Simulation summary

Task: estimate the r2SCAN+U result for MnGa3O6 (space group P1, no. 1).
Answer: shear modulus 89 GPa and Young's modulus 234 GPa

Q: What does r2SCAN+U give for CuTiO3 (space group C2/m)?
A: The shear modulus is 62 GPa and the Young's modulus is 156 GPa.

Task: estimate the r²SCAN result for Ta2W2Mo2C3N3 (space group Imm2, no. 44).
Answer: shear modulus 275 GPa and Young's modulus 663 GPa

Task: estimate the r2SCAN+rVV10 result for Mg2ZrN2 (space group P-3m1).
Answer: shear modulus 63 GPa and Young's modulus 161 GPa

Task: estimate the r²SCAN result for Mg2AlTaN4 (space group Pc, no. 7).
Answer: shear modulus 74 GPa and Young's modulus 190 GPa

Q: What does r²SCAN give for Zn2GeO4 (space group P4122)?
A: The shear modulus is 78 GPa and the Young's modulus is 205 GPa.

Q: What does r²SCAN give for Zr2O (space group P-31m, no. 162)?
A: The shear modulus is 95 GPa and the Young's modulus is 240 GPa.

Task: estimate the PBEsol result for KPtSi2P (space group I4mm, no. 107).
Answer: shear modulus 44 GPa and Young's modulus 113 GPa

Task: estimate the r2SCAN+U result for K4HgNiO4 (space group I41/amd).
Answer: shear modulus 16 GPa and Young's modulus 42 GPa

Task: estimate the r²SCAN result for Ba2Be2TiO6 (space group R-3m, no. 166).
Answer: shear modulus 39.1 GPa and Young's modulus 106 GPa

Q: What does r²SCAN give for SmNiC2 (space group Amm2)?
A: The shear modulus is 99 GPa and the Young's modulus is 246 GPa.

Q: What does r2SCAN+rVV10 give for Tl2Pt3Sb2O12 (space group C2/m)?
A: The shear modulus is 25 GPa and the Young's modulus is 65 GPa.

Q: What does r²SCAN give for LiAlGe (space group P4/nmm)?
A: The shear modulus is 26.5 GPa and the Young's modulus is 66.8 GPa.

Task: estimate the r²SCAN result for NaSrVSiO6 (space group F-43m, no. 216).
Answer: shear modulus 139 GPa and Young's modulus 343 GPa

Task: estimate the r2SCAN+U result for Li2ZrMoO6 (space group R3).
Answer: shear modulus 66 GPa and Young's modulus 164 GPa

Task: estimate the r2SCAN+U result for Bi8Fe5Cr3O24 (space group P1, no. 1).
Answer: shear modulus 68 GPa and Young's modulus 170 GPa

Task: estimate the r²SCAN result for D022 titanium trialuminide.
Answer: shear modulus 97 GPa and Young's modulus 228 GPa
In the lab, it shows a shear modulus of 93 GPa (tI8, polycrystal, average of single-crystal constants) and a Young's modulus of 215 GPa.

Q: What does r²SCAN give for FeZnGa2 (space group P42/mnm, no. 136)?
A: The shear modulus is 56 GPa and the Young's modulus is 140 GPa.

Q: What does r²SCAN give for B2P2O7F2 (space group P1, no. 1)?
A: The shear modulus is 33 GPa and the Young's modulus is 74 GPa.

Task: estimate the r2SCAN+rVV10 result for Dy2CdTe4 (space group Fd-3m, no. 227).
Answer: shear modulus 14 GPa and Young's modulus 39 GPa

Task: estimate the r²SCAN result for yttrium triiodide (space group R-3c, no. 167).
Answer: shear modulus 12 GPa and Young's modulus 29 GPa

Q: What does r2SCAN+rVV10 give for SiS2 (space group Fdd2)?
A: The shear modulus is 17 GPa and the Young's modulus is 41 GPa.

Q: What does r²SCAN give for TlMnO2 (space group P-1)?
A: The shear modulus is 12 GPa and the Young's modulus is 32 GPa.

Q: What does r²SCAN give for Ca6La6ScGa6Al6Hf6SbO48 (space group P1, no. 1)?
A: The shear modulus is 68 GPa and the Young's modulus is 176 GPa.